PBE+D3 predicts that the (110) surface plane of cubic CdS (F-43m) (10.3 Å film) has a surface energy of 0.6 J/m².

PET-OMAD-S (machine-learned potential) predicts that the (10-10) surface plane of C₂SiTi (P6₃mc) (13.8 Å film) has a surface energy of 1.6 J/m².

DFT (PBEsol) predicts that the (010) surface plane of AsGaIn₂P₂ (Cc) (12.3 Å film) has a surface energy of 0.7 J/m².

DFT (r2SCAN) gives the (010) surface plane of marcasite-type OsP₂ (17.7 Å film) a surface energy of 2.0 J/m².

SevenNet-l3i5 (machine-learned potential) gives the (101) surface plane of LaRu₂Si₂ (lanthanum ruthenium silicide) (I4/mmm) (3.9 Å film) a surface energy of 2.0 J/m².

MACE-MPA-0 (machine-learned potential) gives the (111) surface plane of cubic Ag₂O (5.4 Å film) a surface energy of 0.5 J/m².

DFT (PBE) predicts that the (100) surface of HfGeO4 (Cmmm) (9.8 Å film) has a surface energy of 0.9 J/m².

MACE-MPA-0+D3(BJ) (machine-learned potential) gives the (100) surface plane of TiNiGe (titanium nickel germanide) (Pnma) (12.3 Å film) a surface energy of 3.0 J/m².

revPBE predicts that the (110) surface plane of sphalerite-type CdTe (9.4 Å film) (remark: doubtful: it includes the strain energy of another functional's geometry) has a surface energy of 0.2 J/m².

revTPSS gives the (110) surface plane of RhTaO₄ (rhodium tantalum oxide) (I4₁md) (9.5 Å film) (remark: doubtful: it includes the strain energy of another functional's geometry) a surface energy of 1.4 J/m².

In experiments on CTa (phase not stated), the mean surface energy is 1.29 J/m² (1373 K). DFT (PBEsol) gives the (11-20) surface plane of WC-type CTa (P-6m2) (10.7 Å film) (remark: doubtful: it includes the strain energy of another functional's geometry) a surface energy of 2.8 J/m².

DFT (PBE) predicts that the (11-20) surface of 4H-ZnS (P63mc) (5.8 Å film) has a surface energy of 0.4 J/m².

optB88-vdW gives the (001) surface plane of rock-salt PbTe (19.3 Å film) a surface energy of 0.3 J/m².

DFT (PBEsol) gives the (111) surface of Cs2GeCl6 (Fm-3m) (11.8 Å film) a surface energy of 0.1 J/m².

Experiment gives the (110) surface of AsGa (F-43m) a surface energy of 0.76 J/m² ((110) face, fracture surface energy). DFT (PBE) gives the (110) surface plane of cubic AsGa (12.2 Å film) a surface energy of 0.6 J/m².

PET-MAD-S 1.6 (machine-learned potential) predicts that the (11-20) surface plane of C₂NbSi (P6₃mc) (8.0 Å film) has a surface energy of 2.0 J/m².

DFT (PBE) gives the (110) surface of Sc2GaN3 (I4/mmm) (8.8 Å film) (remark: doubtful: it includes the strain energy of another functional's geometry) a surface energy of 0.9 J/m².

DFT-LDA gives the (001) surface plane of Al-Cu compound AlCu (C2/m) (13.0 Å film) (remark: doubtful: it includes the strain energy of another functional's geometry) a surface energy of 1.2 J/m².

MACE-MPA-0 (machine-learned potential) gives the (11-20) surface plane of PbSSeSn (R3m) (4.2 Å film) a surface energy of 0.1 J/m².

DFT (PBEsol) gives the (110) surface plane of zinc-blende AlAs (F-43m) (6.0 Å film) a surface energy of 0.9 J/m².

Experiment gives CZr (Fm-3m) a mean surface energy of 0.9 J/m². DFT (PBE) gives the (001) surface plane of rock-salt CZr (9.4 Å film) a surface energy of 1.6 J/m².

Measurements on W (bcc, Im-3m) find a mean surface energy of 2.8 J/m². RPBE predicts that the (110) surface plane of bcc W (4.5 Å film) (remark: doubtful: it includes the strain energy of another functional's geometry) has a surface energy of 2.9 J/m².

DFT (PBEsol) gives the (001) surface of HfTiO4 (P21) (5.0 Å film) a surface energy of 2.5 J/m².

DFT (PBEsol) predicts that the (110) surface of Li2PdIn (F-43m) (6.7 Å film) has a surface energy of 1.0 J/m².

MACE-MPA-0 (machine-learned potential) predicts that the (10-10) surface plane of Ni-Au compound NiAu (R-3m) (5.7 Å film) has a surface energy of 1.1 J/m².

DFT (PBE) predicts that the (11-20) surface of TiMoC (P3m1) (7.5 Å film) has a surface energy of 3.0 J/m².

MACE-MPA-0 (machine-learned potential) predicts that the (010) surface plane of AsGa₃Sb₂ (Imm2) (19.3 Å film) has a surface energy of 0.4 J/m².

PET-OMAD-S (machine-learned potential) predicts that the (11-20) surface of CaPbS2 (R-3m) (6.1 Å film) has a surface energy of 0.8 J/m².

Measurements on Ni (Fm-3m) find a mean surface energy of 1.94 J/m² (at melting point, in vacuum, zero creep). WC predicts that the (10-10) surface of hcp Ni (P63/mmc) (12.9 Å film) (remark: doubtful: it includes the strain energy of another functional's geometry) has a surface energy of 2.3 J/m².

DFT (PBE) predicts that the (110) surface plane of ScVGe₄ (scandium vanadium germanide) (F222) (4.4 Å film) has a surface energy of 0.9 J/m².

DFT (PBE) gives the (100) surface plane of ordered Ga₀.₄Al₀.₆As (I-4m2) (4.1 Å film) a surface energy of 0.5 J/m².

DFT (PBEsol) gives the (010) surface plane of Ta₂O₅ (tantalum oxide) (Cmmm) (13.1 Å film) (remark: doubtful: it includes the strain energy of another functional's geometry) a surface energy of 0.8 J/m².